Simulation summary

1. orthorhombic SrCdZn<sub>2</sub>Sn (space group Imm2): PBEsol aggregate compressional wave velocity V<sub>P</sub> 3.546 km s⁻¹, S-wave velocity of the polycrystalline material 1.885 km s⁻¹, elastic Debye temperature θ<sub>D</sub> 220.8 K
2. tetragonal LuScV<sub>2</sub>O<sub>8</sub> (space group I-4m2): HISS aggregate compressional wave velocity V<sub>P</sub> 6.842 km s⁻¹, S-wave velocity of the polycrystalline material 3.399 km s⁻¹, elastic Debye temperature θ<sub>D</sub> 494.7 K
3. orthorhombic ScTi (space group Pmma): PBEsol aggregate compressional wave velocity V<sub>P</sub> 5.764 km s⁻¹, S-wave velocity of the polycrystalline material 3.136 km s⁻¹, elastic Debye temperature θ<sub>D</sub> 385.2 K
4. cubic ZnSn<sub>2</sub> (space group Fm-3m): PET-OMat-S (machine-learned potential) aggregate compressional wave velocity V<sub>P</sub> 3.135 km s⁻¹, S-wave velocity of the polycrystalline material 1.268 km s⁻¹, elastic Debye temperature θ<sub>D</sub> 144.7 K